Simulation summary

With PBEsol on rescaled r2SCAN geometries (VASP), we obtain for the B-on-Ge substitutional defect at the (0001)-plane I3 (T2) SF in germanium (P6_3/mmc) (q = -1, with respect to the same defect in the bulk) (remark: not checked against measurements) a site energy ΔE in a hexagonal (ABA) stacking environment, 1.2 Å from the central plane of the planar defect of -0.007 eV, a segregation energy in a cubic-stacked layer 2.1 Å from the fault centre of -0.054 eV and a segregation energy in a cubic-stacked layer 4.5 Å from the fault centre of -0.057 eV.
With r2SCAN (VASP), we obtain for thallium on a gallium site at a coherent twin boundary (CTB) on (111) in gallium phosphide (F-43m) (rotational twin, q = 0, referenced to the corresponding bulk site) (remark: not checked against measurements) a site energy at 1.2 Å from the fault center toward the anion face (hexagonal stacking) of -0.037 eV, a relative energy of the site with local cubic stacking 2.0 Å from the fault midplane on the cation-face side of -0.005 eV, a site energy at 4.3 Å from the fault center toward the anion face (cubic stacking) of 0.005 eV, a relative energy of the site with local cubic stacking 5.1 Å from the fault midplane on the cation-face side of 0.001 eV and a site energy at 7.5 Å from the fault center toward the anion face (cubic stacking) of 0.000 eV.
Calculations on S on As's site at the intrinsic stacking fault on (111) in GaAs (F-43m) (charge +1, relative to its site in the bulk on the polar fault's lower-energy side) with PBEsol on rescaled r2SCAN geometries (VASP) (remark: not checked against measurements; uncertain by about 0.005 eV from the potential step across the fault) yield a site energy at 0.4 Å from the fault center toward the anion face (hexagonal stacking) of -0.020 eV and a site energy at 2.9 Å from the fault center toward the cation face (hexagonal stacking) of -0.012 eV.
With PBEsol on rescaled r2SCAN geometries (VASP), we obtain for B_C at the (4,4) quadruple Shockley stacking fault (4SSF) on (0001) in silicon carbide (P6_3mc) (4H, Zhdanov sequence running toward the Si face, q = -1, with respect to the same defect at the bulk cubic site on the polar fault's low-energy side) (remark: not checked against measurements; uncertain by about 0.01 eV from the potential step across the fault) a site energy at 0.9 Å from the fault center toward the cation face (hexagonal stacking) of 0.198 eV and a site energy at 1.6 Å from the fault center toward the anion face (cubic stacking) of 0.134 eV.
Calculations on Zr substituting for Si at an intrinsic stacking fault (ISF) on (111) in silicon (Fd-3m) (q = 0, with respect to the same defect in the bulk) with r2SCAN (VASP) (remark: not checked against measurements; a lower structure may be missing) yield a site energy ΔE in a hexagonal (ABA) stacking environment, 0.4 Å from the central plane of the planar defect of -0.511 eV, a site energy ΔE in a hexagonal (ABA) stacking environment, 2.8 Å from the central plane of the planar defect of 0.033 eV, a segregation energy in a cubic-stacked layer 3.6 Å from the fault centre of -0.519 eV, a segregation energy in a cubic-stacked layer 5.9 Å from the fault centre of 0.029 eV and a segregation energy in a cubic-stacked layer 9.8 Å from the fault centre of -0.001 eV.
Calculations on interstitial H at the intrinsic stacking fault on (111) in InAs (F-43m) (charge +1, relative to its lowest site in the bulk on the polar fault's lower-energy side) with PBEsol on rescaled r2SCAN geometries (VASP) (remark: not checked against measurements; uncertain by about 0.005 eV from the potential step across the fault) yield a relative energy of the site coordinated by 1 As, 2.0 Å from the fault centre towards the cation-terminated face of -0.040 eV.